{"compound": "MgCd2ZnSe4", "space_group": "Pm", "method": "PET-OMat-S (machine-learned potential)", "energy relative to the Amm2 order [meV/atom]": 5.387}
{"compound": "ordered Hf₀.₂₅Zr₀.₇₅O₂", "space_group": "P4̄2m", "method": "SevenNet-0+D3(BJ) (machine-learned potential)", "energy relative to the Amm2 order [meV/atom]": -0.811}
{"compound": "MnFePtNi₅", "space_group": "Imma", "method": "PW91", "remark": "doubtful: it includes the strain energy of another functional's geometry", "energy relative to the Amm2 order [meV/atom]": -1.013}
{"compound": "ordered Ta₀.₅Nb₀.₅B", "space_group": "P2₁/m", "system": "P21/m site ordering, fraction of unlike pairs = 60%", "method": "GGA-PBE", "remark": "doubtful: it includes the strain energy of another functional's geometry", "energy relative to the Amm2 order [meV/atom]": 0.381}